Computed values

[DFT (PBEsol)] Q³ α-cristobalite SiO2(101) surface (4.9 SiOH nm⁻²), band of the bend of OH bonded to Si (mixed with the Si-O stretch of OH bonded to Si; motion of the slab's own bonds; the lower in wavenumber of 2 such; 4 modes per cell) at the reacting site before the step O-MoOCl3* + NH3 → O-MoOCl2(NH2)* + HCl (earlier: MoOCl4 binds at O-H and loses Cl as HCl), cell area 1.6 nm² (remark: not checked against measurements; rough, from few k-points): in-plane IR intensity per cell (x + y) = 490 km/mol
[rev-vdW-DF2] pristine W(110) slab, band of the antisymmetric C-H stretch of CH3 bonded to C (the higher in wavenumber of 2 such; 2 modes per cell) at the reacting site after the step Ru(dmbd)(CO)3 → Ru(dmbd)(CO)2* + CO* (dmbd = 2,3-dimethylbutadiene), cell area 1.1 nm² (remark: not checked against measurements; the product may have lower forms): infrared intensity per cell for polarization perpendicular to the surface = 0.7 km/mol
[r2SCAN+rVV10] β-Si3N4(0001) with NH2 and NH coverages of 6.0 and 6.0 nm⁻², band of the C-C stretch of CH2 bonded to two C (mixed with the bend of CH bonded to two C and Ru; C-C stretch of CH bonded to two C and Ru; one mode per cell) at the reacting site after the step Ru(chd)(CO)3 → Ru(chd)(CO)2* + CO (chd = 1,3-cyclohexadiene), cell area 1.5 nm² (remark: not checked against measurements; the product may have lower forms): infrared intensity per cell for polarization perpendicular to the surface = 0.3 km/mol
[DFT (PBEsol)] Si(110) surface with all other sites capped by H, band of the Si-H stretch of SiH bonded to Ge and two Si (one mode per cell) at the reacting site after the step PH3(g) → PH2* + H* (at two bonded surface atoms (bare Ge and bare Ge)), cell area 1.3 nm² (remark: not checked against measurements; the product may have lower forms): infrared intensity per cell for polarization perpendicular to the surface = 5.1 km/mol
[DFT (PBEsol)] pristine Ru(0001) slab, band of the bend of SiH bonded to three Ru (mixed with the antisymmetric stretch of H bonded to Ru and Si; symmetric stretch of H bonded to Ru and Si; the higher in wavenumber of 2 such; one mode per cell) at the reacting site before the step SiH3* → SiH2* + H* (earlier: SiH4 dissociates at its bond to H), cell area 1.0 nm² (remark: not checked against measurements; other bonds also changed, which the equation doesn't show): infrared intensity per cell for polarization perpendicular to the surface = 0.0 km/mol
[DFT (PBEsol)] amorphous InGaZnO4 with 6.9 OH/nm², band of the bend of OH bonded to two Zn (the highest in wavenumber of 3 such; one mode per cell) at the reacting site before the step O-MoO2Cl* + H2O → O-MoO2(OH)* + HCl (earlier: MoO2Cl2 binds at O-H and loses Cl as HCl), cell area 1.2 nm² (remark: not checked against measurements; one small patch, and a learned potential made the glass): infrared intensity per cell for polarization perpendicular to the surface = 3.7 km/mol